Computed values

Task: estimate the DFT (r2SCAN) result for Mo substituting for Al at the coincidence interface of RuAl(110) with O-terminated α-quartz SiO2(0001) (one solute atom per 1.26 nm², matched at 10:6 surface cells, rotated by 0°, SiO2 strained by 1.1% and -1%) (remark: not checked against measurements; an idealized interface, with no sites tried inside the SiO2; the partner has distorted; may not be fully relaxed; the host has moments that may be an artifact; the interface was relaxed in a higher electronic state).
Answer: segregation energy from a substitutional site in bulk RuAl (negative if bound) (most stable site) 0.49 eV

Task: estimate the HSE06 + one-dimensional multiphonon theory result for the V_Zn–Hᵢ center in zincite (OZn) (total magnetic moment 1 μB for q = 0 and 0 μB for q = -1) (remark: such values missed their lab check badly, and real capture can be far faster).
Answer: direct multiphonon capture cross-section at 300 K (electron capture at charge 0) 2.9e-19 cm², direct multiphonon capture cross-section at 150 K (electron capture at charge 0) 2.8e-20 cm², direct multiphonon capture cross-section at 450 K (electron capture at charge 0) 1.3e-18 cm², direct multiphonon capture coefficient at 300 K (electron capture at charge 0) 6.9e-12 cm³/s and activation energy of the capture cross-section near 300 K (electron capture at charge 0) 0.10 eV

Task: estimate the hybrid DFT (HSE06) result for the Al_Zr–W_Hf center in HfO₄Zr (space group Pc) (polar orthorhombic phase, Hf and Zr in alternate (001) planes, charge -1, spin 1, about C1 symmetry, nucleus: O with 1 W at 2.03 Å, 1 Hf at 2.12 Å and 1 Zr at 2.16 Å, 2.03 Å from the atom with the most spin).
Answer: net p spin on the atom (in its PAW sphere) 0.019 electrons

Task: estimate the HSE06 on r2SCAN+rVV10 geometries result for wurtzite AlN with Zn on 16.7% of the cation sites and Zr on 16.7% of the cation sites ((0001) film at +2% biaxial strain, one quasi-random Al32Zn8Zr8N48 cell, lowest unconstrained path found for polarization reversal in 48 formula units) (remark: not checked against measurements).
Answer: switching barrier 60.0 meV per formula unit